Q: What does HSE06 on r²SCAN+rVV10 geometries give for wurtzite BeO alloyed with Zn at 4.17% of the cation sites (stress-free, single Be₄₆Zn₂O₄₈ special quasirandom structure, lowest-barrier path found without constraints for polarization reversal in 48 formula units)?
A: The calculated band gap (at the transition state) is 8.28 eV.

Task: estimate the r²SCAN with HSE06 band edges + a polaron self-interaction correction result for the point defect Gd_Ga in ordered Ga₀.₁₂₅Al₀.₈₇₅N (space group No. 8) (chemically ordered alloy) (remark: such peaks were too low in GaN).
Answer: emission peak if radiative (electron capture at charge +1) 4.01 eV

Q: What does r²SCAN+rVV10 give for a surface W atom (bonded to O and 10 W, and to N of the adsorbate; 1.0 Å below the adsorbate-free surface's top heavy atom) beside the adsorbed product of the step SiMe3(NMe2) → SiMe3* + NMe2* on W(110)-(2×1)-O (θ = 1/2, 3-fold hollow sites) (areal coverage of 0.88 per square nanometer) (remark: the product may have lower forms)?
A: The bond length W-O is 2.08 Å, the shortest bond length W-W is 2.62 Å, the longest bond length W-W is 3.24 Å and the bond length W-N (to the adsorbate) is 2.16 Å.

Task: estimate the r²SCAN ΔSCF on r²SCAN+rVV10 geometries result for a surface O atom (bonded to H and 2 La, and to Al of the adsorbate; 0.2 Å above the adsorbate-free surface's top heavy atom) beside the adsorbed product of the step O-AlMeCl* + H2O → O-AlCl(OH)* + CH4 (earlier: AlMe2Cl monomer binds at O-H and loses Me as CH4) on La₂O₃(0001) (hexagonal, hydroxylated, 10.0 OH/nm²) (areal coverage of 0.83 per square nanometer) (remark: its lab check passed, but had no case like this; one of several forms of this termination; the surface is metastable, as it has a lower form; the substrate's O line converged slowly; the product may have lower forms).
Answer: initial-state part of the O 1s shift (relative to the substrate's own line) 1.92 eV

Q: What does HSE06 ΔSCF on r²SCAN+rVV10 geometries give for a C atom (in C4H13N2Si; bonded to 3 H and N; one of 4 alike) of the adsorbed product of the step O-H* + SiH(NMe2)3 → O-SiH(NMe2)2* + HNMe2 on hydroxylated wurtzite ZnO(0001) surface with 5.6 OH per nm² in bridge sites (areal coverage of 0.92 per square nanometer) (remark: not checked against measurements; the slab has an unscreened polarization field; the product may have lower forms)?
A: The core-level C 1s binding-energy shift (relative to C bonded to 3 H and N in gaseous SiH(NMe2)3) is -1.55 eV.

Q: What does DD-RSH-CAM give for a vanadium dopant on a tellurium site in paratellurite (tellurium dioxide) (remark: this method missed its lab check on levels)?
A: The zero phonon line (electron capture at charge 0) is 2.88 eV, the relaxation energy (electron capture at charge 0) is 1.64 eV, the mean phonon energy (electron capture at charge 0) is 94 meV, the lower bound on the Huang Rhys factor (electron capture at charge 0) is 17.4, the classical barrier to nonradiative capture (electron capture at charge 0) is 0.24 eV and the emission peak if radiative (electron capture at charge 0) is 1.24 eV.

Q: What does rev-vdW-DF2 give for the decomposition of AlI* to Al* and I* on the (110) surface of CoAl, Al/Co-terminated and precovered with 6.6 O per nm² (lateral cell area: 0.91 nm²) (remark: this method missed its lab check on clean surfaces' barriers)?
A: The activation barrier from the adsorbed reactant is 0.78 eV and the reverse activation barrier from the separately adsorbed products is 0.46 eV.

Q: What does HSE06 give for a vanadium dopant on a titanium site in rutile titanium dioxide (charge -1, spin 1, about D2h symmetry, nucleus: Ti with 6 O at 1.93 to 2.00 Å, 3.57 Å from the atom with the most spin, mean of 4 alike) (remark: hardly checked against measurements for such a metal)?
A: The isotropic ⁴⁷Ti hyperfine coupling a is -0.44 MHz and the axial ⁴⁷Ti hyperfine coupling b (A∥ = a + 2b) is -0.16 MHz.

Q: What does r²SCAN on HSE06 geometries give for the point defect Pd_Si in β-silicon nitride (charge +1, spin 1/2, about Cs symmetry, nucleus: Si with 4 N at 1.72 to 1.73 Å, 3.15 Å from the atom with the most spin, mean of 2 alike)?
A: The net spin on the atom (in its Voronoi cell) is 0.005 electrons.

Q: What does harmonic transition-state theory on optB88-vdW//rev-vdW-DF2 give for the decomposition of adsorbed SiHBr₃ to adsorbed SiHBr₂ and adsorbed Br on silicon-terminated HfSi(210) (indexed with b < c < a) (remark: the same calculation in rev-vdW-DF2 missed its lab check on barriers; the barrier may be too low, as DFT didn't follow the whole path; it probably has a faster way to split)?
A: The log10 of the forward rate constant in s⁻¹ (200 °C) is 11.9, the log10 of the forward rate constant in s⁻¹ (300 °C) is 12.0, the log10 of the forward rate constant in s⁻¹ (400 °C) is 12.0, the log10 of the backward rate constant in s⁻¹ (300 °C, per site at unit coverages) is 2.4 and the log10 of the reaction probability per collision from the gas (300 °C) is 0.0.

Task: estimate the HSE06 ΔSCF on r²SCAN geometries result for a nearest-neighbor S_P–Hᵢ pair in 3C-gallium phosphide (charge 0, atom: S with 3 Ga at 2.37 Å, part of the defect) (remark: such values missed their lab check, which had only other elements; one k-point can split like atoms by about 0.3 eV).
Answer: core-level S 2p binding-energy shift (relative to S on P's site at charge +1) -0.80 eV

Q: What does PBEsol on rescaled r²SCAN geometries give for an extra F atom in amorphous Ir45Ta55 (mean over cells, without zero-point energy) (remark: not checked against measurements; a site's energy may be too low, if the glass itself settled; a most stable site has a host atom moved to another place, and a lower one may have been missed; the search's rougher settings may have chosen the wrong site or path; a learned potential made the glass)?
A: The solution energy at the most stable site (per atom, from F2 gas) is -2.66 eV.